DFT results

Calculations on gaseous SbCl3(OMe2) (name: trichloro(dimethyl ether)antimony) with ωB97M-V//ωB97X-D3(BJ) yield a ΔE for cation relaxation from the neutral equilibrium structure of -0.63 eV and an E<sub>anion</sub>(relaxed, weakly bound fragments) − E<sub>anion</sub>(neutral geometry) of -1.60 eV.